Relaxed structures from a DFT study of CH3C adsorbed on Al/Ru-terminated RuAl(110)

They can include metastable forms and reference structures, such as a clean host or a free molecule. Learned potentials proposed many of the starting structures, and made any amorphous part.

A slab (Al32C2H3Ru32), relaxed in rev-vdW-DF2 with the first 32 atoms held:
69
Lattice="10.3674 0 0 -3.4558 9.7744 0 0 0 22.5" pbc="T T F"
Ru 0.864 1.222 6
Al 3.456 1.222 6
Ru 6.048 1.222 6
Al 8.639 1.222 6
Al 0 3.665 6
Ru 2.592 3.665 6
Al 5.184 3.665 6
Ru 7.776 3.665 6
Ru -0.864 6.109 6
Al 1.728 6.109 6
Ru 4.32 6.109 6
Al 6.912 6.109 6
Al -1.728 8.553 6
Ru 0.864 8.553 6
Al 3.456 8.553 6
Ru 6.048 8.553 6
Al 0 0 8.116
Ru 2.592 0 8.116
Al 5.184 0 8.116
Ru 7.776 0 8.116
Ru -0.864 2.444 8.116
Al 1.728 2.444 8.116
Ru 4.32 2.444 8.116
Al 6.912 2.444 8.116
Al -1.728 4.887 8.116
Ru 0.864 4.887 8.116
Al 3.456 4.887 8.116
Ru 6.048 4.887 8.116
Ru -2.592 7.331 8.116
Al 0 7.331 8.116
Ru 2.592 7.331 8.116
Al 5.184 7.331 8.116
Ru 0.858 1.226 10.205
Al 3.438 1.196 10.162
Ru 6.043 1.231 10.225
Al 8.643 1.218 10.21
Al 0.001 3.666 10.221
Ru 2.603 3.664 10.226
Al 5.185 3.666 10.22
Ru 7.766 3.666 10.226
Ru -0.859 6.105 10.205
Al 1.724 6.111 10.211
Ru 4.324 6.099 10.226
Al 6.928 6.132 10.167
Ru 0.871 8.549 10.206
Al -1.727 8.553 10.234
Al 3.457 8.553 10.221
Ru 6.043 8.556 10.204
Ru 7.804 0.006 12.311
Ru 2.639 0.066 12.304
Al 6.944 2.418 12.33
Ru 9.505 2.418 12.311
Al 1.694 2.473 12.346
Al -1.697 4.861 12.346
Ru 0.861 4.914 12.311
Al 3.421 4.909 12.333
Ru 2.569 7.323 12.311
Ru 7.735 7.273 12.305
Al -0.043 7.364 12.34
Al 5.15 7.351 12.344
Al -3.409 9.744 12.339
Al 1.769 9.752 12.348
Ru 4.309 2.428 12.375
Ru 6.054 4.896 12.38
C 5.19 3.654 13.587
C 5.219 3.683 15.089
H 5.781 2.814 15.47
H 4.197 3.622 15.498
H 5.697 4.598 15.473

A slab (Al32C2H3Ru32), relaxed in rev-vdW-DF2 with the first 32 atoms held:
69
Lattice="10.3674 0 0 -3.4558 9.7744 0 0 0 22.5" pbc="T T F"
Ru 0.864 1.222 6
Al 3.456 1.222 6
Ru 6.048 1.222 6
Al 8.639 1.222 6
Al 0 3.665 6
Ru 2.592 3.665 6
Al 5.184 3.665 6
Ru 7.776 3.665 6
Ru -0.864 6.109 6
Al 1.728 6.109 6
Ru 4.32 6.109 6
Al 6.912 6.109 6
Al -1.728 8.553 6
Ru 0.864 8.553 6
Al 3.456 8.553 6
Ru 6.048 8.553 6
Al 0 0 8.116
Ru 2.592 0 8.116
Al 5.184 0 8.116
Ru 7.776 0 8.116
Ru -0.864 2.444 8.116
Al 1.728 2.444 8.116
Ru 4.32 2.444 8.116
Al 6.912 2.444 8.116
Al -1.728 4.887 8.116
Ru 0.864 4.887 8.116
Al 3.456 4.887 8.116
Ru 6.048 4.887 8.116
Ru -2.592 7.331 8.116
Al 0 7.331 8.116
Ru 2.592 7.331 8.116
Al 5.184 7.331 8.116
Ru 0.864 1.221 10.209
Al 3.47 1.221 10.244
Ru 6.048 1.222 10.222
Al 8.628 1.222 10.244
Al 0.014 3.668 10.206
Ru 2.605 3.656 10.213
Al 5.189 3.653 10.244
Ru 7.792 3.689 10.177
Ru -0.863 6.109 10.203
Al 1.73 6.095 10.206
Ru 4.32 6.109 10.209
Al 6.91 6.123 10.206
Al -1.742 8.55 10.206
Ru 0.847 8.529 10.176
Al 3.451 8.564 10.243
Ru 6.035 8.561 10.214
Al 10.27 0.013 12.334
Al 1.822 2.431 12.333
Ru -0.78 2.477 12.301
Al 7.063 2.655 12.3
Al 3.498 4.803 12.333
Al -1.705 4.92 12.339
Ru 0.888 4.87 12.31
Ru 6.051 4.978 12.3
Ru 2.589 7.24 12.301
Al -0.023 7.298 12.339
Ru 7.751 7.348 12.31
Al 5.14 7.418 12.334
Al 1.579 9.561 12.3
Ru -0.948 9.741 12.3
Ru 7.57 0.145 12.419
Ru 4.524 2.299 12.422
C 6.044 1.224 13.399
C 5.988 1.261 14.918
H 5.87 0.245 15.332
H 6.919 1.68 15.337
H 5.149 1.874 15.29
